- baddeleyite-type HfO2, yttrium–nitrogen complex (Y_Hf–N_O), charge +3, spin 1/2, on the O site with 3 Hf at a mean 2.08 Å, about C1 symmetry, nucleus: Hf with 7 O at 2.02 to 2.26 Å and 1 N at 2.58 Å, 2.58 Å from the atom with the most spin: HSE06 (remark: the isotropic part lacks core polarization) Hf-177 isotropic HFCC 15.9 MHz, ¹⁷⁷Hf dipolar HFC A_dip (A∥ = A_iso + 2A_dip) 1.10 MHz